Simulation summary

At the r2SCAN meta-GGA level, arsenic dissolved at low concentration in Mo2Ti2C3 [C2/m, #12] shows a heat of solution of As on C's site of 2.53 eV, a heat of solution of As on C's site at saturation of 3.34 eV and a change of volume by one atom of As on C's site of 13.8 Å³.